When Mn₂YO₆ (P-31m) is calculated with DFT (PBEsol), the refractive index at a wavelength of 193 nm is 1.439.
When SnAu₅ (R32) (+4.5% shear strain between [0001] and [1-100]) is calculated with DFT (PBEsol) (remark: doubtful: two programs disagree under PBEsol), the refractive index at a wavelength of 193 nm is 1.584.
When In₄AgTa₅ (P4/mmm) (at 16 GPa) is calculated with MGGAC, the refractive index at a wavelength of 193 nm is 2.054.
We ran DFT (PBEsol) on K2CuAuCl6 (I4/mmm) and found that its refractive index at a wavelength of 193 nm is 1.975 and its imaginary refractive index (193 nm) is 0.360.
When ScAuGa (P-6m2) is calculated with r2SCAN meta-GGA (remark: doubtful: two programs disagree under PBEsol), the refractive index at a wavelength of 193 nm is 1.397.
When AlGa₄P₅ (I-4m2) (at 3 GPa) is calculated with HSE06 hybrid DFT (remark: doubtful), the refractive index at a wavelength of 193 nm is 2.121.
When Au5Al2 (C2/c) is calculated with r2SCAN meta-GGA (remark: doubtful: two programs disagree under PBEsol), the refractive index at a wavelength of 193 nm is 1.420.
We ran MS-B86bl on CdPbSeTe (P4/nmm) (at 2 GPa) and found that its refractive index at a wavelength of 193 nm is 1.263 and its imaginary refractive index (193 nm) is 1.750.
We ran HSE06 hybrid DFT on PdK₂H₃Cl (Amm2) (remark: doubtful: two programs disagree under PBEsol) and found that its refractive index at a wavelength of 193 nm is 1.925.
We ran r2SCAN meta-GGA on TaCu5 (P4/mmm) (remark: doubtful: two programs disagree under PBEsol) and found that its refractive index at a wavelength of 193 nm is 1.539.
We ran DFT (PBEsol) on Fr2KAlCl6 (Fm-3m) and found that its refractive index at a wavelength of 193 nm is 2.295, its imaginary refractive index (193 nm) is 0.193, its static refractive index n(0) averaged over directions is 1.698 and its extraordinary minus ordinary refractive index is 0.000.
When RhCaC (P4₂/mmc) is calculated with DFT (PBEsol), the refractive index at a wavelength of 193 nm is 1.589 and the imaginary refractive index (193 nm) is 1.013.
When Au₂RuO₂F₄ (C2/m) is calculated with DFT (PBEsol), the refractive index at a wavelength of 193 nm is 1.506 and the imaginary refractive index (193 nm) is 0.777.
We ran DFT (PBEsol) on ZrAl₂PbO₆ (Amm2) and found that its refractive index at a wavelength of 193 nm is 2.854, its imaginary refractive index (193 nm) is 1.304 and its static refractive index n(0) averaged over directions is 2.237.
We ran DFT (PBEsol) on Ag₂Au₄Y (I4/mmm) (remark: doubtful: two programs disagree under PBEsol) and found that its refractive index at a wavelength of 193 nm is 0.961.
We ran r2SCAN meta-GGA on alpha-CV₂ (at 10 GPa) and found that its refractive index at a wavelength of 193 nm is 2.102 and its imaginary refractive index (193 nm) is 2.651.